First-principles data

W on Ga's site with added H near the interface of amorphous SiO2 on amorphous InGaZnO4, 2.7 Å into the amorphous InGaZnO4 from interface 1 / HSE06 (remark: one site in one model; one charge is only metastable; this method missed its lab check) / trap energy E$_{T}$ − E$_{V}$ for the +1/0 transition, with respect to the a-InGaZnO$_{4}$ valence band: 3.67 eV
an O vacancy near the interface of amorphous Al2O3 on amorphous InGaZnO4, 6.6 Å into the amorphous InGaZnO4 from interface 2, at a site bonded to 2 Ga + 1 In + 1 Zn / HISS (remark: one site in one model; a metastable level in HSE06; the glass itself may hold the carrier; includes a wider rearrangement of the stack; not converged with the cell's size; a lower structure may be missing; the same calculation in HSE06 missed its lab check) / trap energy E$_{T}$ − E$_{V}$ for the +2/+1 transition, with respect to the a-InGaZnO$_{4}$ valence band: 3.18 eV